First-principles data

r2SCAN+rVV10 gives Br6 K4 Sn1 [R3̄c] an energy offset between the first and second valence bands of 0.00 eV.
r2SCAN+rVV10 predicts that BaAg2ZrS4 [I222] has an energy offset between the first and second valence bands of 1.79 eV.